When Cd₆TeSe₅ (Pmm2, no. 25) is calculated with r²SCAN+rVV10, the reaction energy for release of solid selenium is 1.44 eV per Se atom.
When zinc-blende CdSe (F-43m) is calculated with r²SCAN+rVV10, the reaction energy for release of solid selenium is 1.45 eV per Se atom.
We ran r²SCAN+rVV10 on Cd4TeSe3 (P-4m2) and found that its reaction energy for release of solid selenium is 1.43 eV per Se atom.
When Ba₈Se₅S₂ (I4/mmm, no. 139) is calculated with r²SCANh (remark: the crystal is unstable), the reaction energy for release of solid selenium is 4.78 eV per Se atom.
We ran DFT (r2SCAN) on MgAl₂Se₄ (I4̄, no. 82) and found that its reaction energy for release of solid selenium is 1.74 eV per Se atom and its first-step mass loss due to Se release is 60.1 %.
When Al₄Ge₃SiSe₄ (Pm, no. 6) is calculated with r²SCAN+rVV10 (remark: the crystal is unstable), the reaction energy for release of solid selenium is 1.72 eV per Se atom.
When defect chalcopyrite HgAl₂Se₄ (I4̄, no. 82) is calculated with DFT (r2SCAN), the reaction energy for release of solid selenium is 0.77 eV per Se atom and the first-step mass loss due to Se release is 13.8 %.